1. In₃Al₂GaSe₆, two-dimensional crystal: PBEsol (remark: doubtful) ionization energy 5.9 eV
2. Ga4Al2PN5 (C2): PET-OMAD-S+D3(BJ) (machine-learned potential) V/N 12 Å³/atom
3. hexagonal Be₅Hf (P6/mmm, #191): LDA density of states N(E) averaged over approximately EF ± 0.4 eV 0.219 states/eV per atom
4. hexagonal InGa₂N₃ (P6₃mc, #186), substitutional zinc on the indium site, substitution level 1/6: PBEsol substitution energy E_sub 0.7 eV
5. PdPtSi2 (Pmn21): MACE-MPA-0 (machine-learned potential) (remark: without LO-TO splitting) highest optical phonon frequency at Γ 349 cm-1
6. orthorhombic Pt₂GeSi (Pmn2₁, #31): MACE-MPA-0 (machine-learned potential) V/N 16 Å³/atom
7. zinc-blende CdTe (F-43m): PBEsol+D3 calculated band-gap energy 0.8 eV [measured: band gap = 1.45 eV (bulk)]
8. rhombohedral Ga₄AlAs₅ (R3m, #160), neutral arsenic vacancy (site 2 of 5), 30 atoms per supercell, pure elements as reference: MS2 (remark: doubtful: it includes the strain energy of another functional's geometry) defect formation enthalpy ΔHf 3.7 eV
9. monoclinic In₂Al₃Ga₃As₈ (C2, #5): r²SCAN directionally averaged hole effective mass (harmonic mean) 0.170 m_e, energy of mixing ΔE_mix (reference states: InGa₃As₄ and InAl₃As₄, both in space group Amm2) 2.358 meV atom⁻¹
10. rock-salt sodium fluoride, substitutional cobalt on the sodium site, substitution level 1/16: PBE lattice parameter a 4.679 Å, average bond length at the dopant site (6 nearest neighbors) 2.306 Å, relative change in mean atomic volume -0.959 %
11. Ca2SeTe (R-3m): PBE V/N 29 Å³/atom
12. rhombohedral ScAlN₂ (R3m, #160), neutral aluminum self-interstitial, 28 atoms per supercell, pure elements as reference: r²SCAN defect formation enthalpy ΔHf 3.2 eV
13. AuCuSb₂, thin film exposing the (101̄0) face, thickness ≈ 11 Å, In substituted for the outermost Sb: LDA (remark: doubtful) density of states N(E) averaged over approximately EF ± 0.2 eV 0.392 states/eV per atom
14. In2CS (P3m1), (11-20) surface, 3.8 Å film: HSE03 E_vac − E_CBM 3.8 eV
15. orthorhombic chromium vanadate (Cmcm, #63), (110) slab, film 4.6 angstroms in thickness: PBE maximum site-projected spin moment 2.298 Bohr magnetons
16. Cd3Se2Te (P3m1), Sb substituting for Se (site 1 of 4), 8.33% Sb: PBEsol (remark: doubtful: the moment doesn't fit the electron count, so bands are partly filled on this k-mesh) calculated occupied-unoccupied gap 0.000 eV